{"compound": "4H-SiC", "system": "Ir at the Si position (IrSi), 4H polytype, charge -1, spin 1, on the hexagonal site of Si, about Cs symmetry, nucleus: C with 4 Si at 1.88 to 1.90 Å, 4.75 Å from the atom with the most spin", "method": "hybrid DFT (HSE06)", "remark": "the ground state is unsure", "A_iso(¹³C) [MHz]": 10.3, "¹³C anisotropic hyperfine parameter b (A∥ = a + 2b) [MHz]": 0.99, "atomic spin population (Voronoi partitioning) [electrons]": 0.021, "Ns↑ − Ns↓ in the atom's PAW sphere [electrons]": 0.003, "atomic p spin population ρp (PAW sphere) [electrons]": 0.010}
{"compound": "C", "space_group": "Fd-3m", "system": "Sn–vacancy pair (VC–SnC), charge -1, spin 1/2, about C2h symmetry, nucleus: C with 3 C at 1.51 Å and 1 Sn at 2.08 Å, 2.84 Å from the atom with the most spin, mean of 2 alike", "method": "PBEsol on HSE06 geometries", "remark": "not a gapped ground state in this method", "A_iso(¹³C) [MHz]": 15.6, "¹³C anisotropic hyperfine parameter b (A∥ = a + 2b) [MHz]": 6.57, "atomic spin population (Voronoi partitioning) [electrons]": 0.057}